Simulation summary

| formula | space group | system | method | result |
|---|---|---|---|---|
| tetragonal TlIO₄ | No. 88 | (100) surface, 8.8 Å thick film | r2SCAN+SOC | electron affinity 5.0 eV |
| famatinite Cu3SbS4 | I-42m | - | r2SCAN-L | density of states within about 0.4 eV of the Fermi level 0.292 states/eV per atom |
| monoclinic Ba₂ZnAsSb | No. 11 | (100) surface, 14.9 Å thick film | DFT-r2SCAN | theoretical smallest direct gap 0.703 eV |
| tetragonal V₃Mo₂Ru | No. 123 | - | MACE-MPA-0 (machine-learned potential) | volume 14 Å³/atom |